| compound | space group | case | functional | remark | result |
|---|---|---|---|---|---|
| Sc2HfN2 (scandium hafnium nitride) | Immm, #71 | - | HSE06 hybrid DFT | - | energy of formation -1.6 eV per atom |
| Sn2Se3S | C2 | - | HSE06 hybrid DFT | doubtful: it includes the strain energy of another functional's geometry | energy of mixing from SnSe2 and SnS2 in the I-42d structure 1.563 meV/atom |
| YScNb2O8 (yttrium scandium niobium oxide) | I-4, #82 | - | DFT-LDA | doubtful: it includes the strain energy of another functional's geometry | energy of formation -3.5 eV per atom |
| NaNbO2 (sodium niobium oxide) | R3m, #160 | - | DFT (PBEsol) | - | elastic Debye temperature 619.1 K |
| Ga2SrSe2Te2 | Cccm, #66 | - | HSE06 hybrid DFT | - | theoretical smallest direct gap 1.956 eV |
| Sr4Sb2O | I4mm, #107 | -2% uniaxial strain along [001] | DFT (PBEsol) | doubtful | mean electronic relative permittivity 8.778; long-wavelength refractive index (mean over directions) 2.963 |
| MgZn2O3 (magnesium zinc oxide) | P3m1, #156 | +3% biaxial strain in the (0001) plane | DFT (PBEsol) | - | lowest optical phonon at the zone centre (negative if imaginary) 80.17 cm⁻¹; mean lattice thermal conductivity at 300 K 29.04 W/(m K); lattice thermal conductivity across the c axis at 300 K 32.27 W/(m K); lattice thermal conductivity along the c axis at 300 K 22.56 W/(m K); mean lattice thermal conductivity at 300 K with a single isotope of each element 30.80 W/(m K) |
| SnSi5 (tin silicide) | Cmc2_1, #36 | - | GFN1-xTB (tight binding) | - | volume 25 Å³ per atom |
| Y2ZrAl6 intermetallic | P6/mmm, #191 | - | MS0 | - | energy of formation -0.5 eV per atom |
| niobium gallium carbide MAX phase | P6_3/mmc, #194 | - | r2SCAN meta-GGA | - | volume 14 Å³ per atom |
| Ta6C3N | R3, #146 | - | r2SCAN meta-GGA | - | volume 13 Å³ per atom |
| VIrCo intermetallic | P6_3/mmc, #194 | +0.75% biaxial strain in the (0001) plane | MACE-MPA-0 (machine-learned potential) | - | energy relative to the unstrained cell 2.313 meV/atom; mean in-plane stress, positive in tension 3.878 GPa |